{"formula": "amorphous InGaZnO4 (cooled at 270 K/ps)", "case": "H atom (neighbours Ga at 1.76 Å (which has 5 O), In at 2.02 Å (5 O); nearest O at 2.46 and 2.56 Å) at an O vacancy holding one H (charge -1; as H on metal; the missing O was bonded to 2 In and 1 Ga; nearest metals Zn at 1.5 Å, In at 1.9 Å, Zn at 2.1 Å, Zn at 2.6 Å and Ga at 3.0 Å)", "xc": "LAK on r2SCAN geometries", "remark": "such values missed their lab check, which had only other elements; a learned potential made the glass; metals trap two of the electrons, and in HSE06 such forms are almost never as stable as charge +1; includes a lasting rearrangement of the glass", "²H C_Q [MHz]": 0.062, "electric field gradient asymmetry parameter": 0.03}